DFT results

amorphous Ga-Zn oxide (Ga:Zn = 5:1), Ga atom (bonded to 4 O; 3.51 Å from the defect) at an O vacancy holding one H (charge +1; as H on metal; the missing O was bonded to 2 Ga and 2 Zn; nearest metals Ga at 1.9 Å, Zn at 2.0 Å, Zn at 2.3 Å, Ga at 2.4 Å and Ga at 3.2 Å) by LAK on r2SCAN geometries (remark: such values missed their lab check; a learned potential made the glass) -> ⁷¹Ga quadrupolar coupling constant C_Q 15.1 MHz
the reaction PF* → F* + P* on Rh(111) by r2SCAN+rVV10//rev-vdW-DF2 (remark: the same calculation in rev-vdW-DF2 missed its lab check; the slab's lower magnetic state isn't used) -> energy barrier for the surface reaction from the adsorbed initial state 1.13 eV
ZrBr in R-3m by r2SCAN+rVV10//rev-vdW-DF2 (remark: not checked against measurements; its phonons are doubtful) -> enthalpy of formation at 298 K from solid Zr and Br2 gas at 1 bar (harmonic approximation) -1.335 eV atom⁻¹
rutile TiO2 in No. 136, Cr-on-Ti substitution by r2SCAN with HSE06 band edges (remark: such peaks were too low in GaN; this method missed its lab check on levels) -> luminescence peak if a centre of charge 0 captures an electron radiatively 1.26 eV
N2H4 adsorbed on Ir(111), with a quarter layer of O in fcc hollows (2×2), coverage 0.98 per nm², intact by RPBE (remark: not checked against measurements) -> E_slab+ads − E_slab − E_ads,free -1.04 eV
W(OH)* → WO* + H* on W(110) by harmonic transition-state theory on rev-vdW-DF2 (remark: this method missed its lab check on barriers) -> log₁₀ of the forward rate constant kf (s⁻¹) at 200 °C 3.7, log₁₀ of the forward rate constant kf (s⁻¹) at 300 °C 5.2, log₁₀ of the forward rate constant kf (s⁻¹) at 400 °C 6.2, common logarithm of the rate constant of the back reaction in s⁻¹ per site, at 300 °C and unit coverages 0.4
gaseous WOCl, name: chlorooxotungsten by binary-encounter-Bethe (BEB) theory on Hartree-Fock orbitals with an ωB97M-V threshold (remark: not checked against measurements; Hartree-Fock's electronic state may differ from DFT's) -> electron-impact ionization rate constant (Maxwellian EEDF, Te = 2 eV) 2.1e-16 m³/s, electron-impact ionization rate constant (Maxwellian EEDF, Te = 3 eV) 1.7e-15 m³/s, electron-impact ionization rate constant (Maxwellian EEDF, Te = 5 eV) 1.2e-14 m³/s, electron-impact ionization rate constant (Maxwellian EEDF, Te = 10 eV) 6.1e-14 m³/s
the gas-phase dissociative electron attachment e⁻ + TiF3(NMe2) → TiF3⁻ + NMe2 by ωB97M-V//ωB97X-D3(BJ) (remark: not checked against measurements) -> thermochemical threshold at 0 K 1.95 eV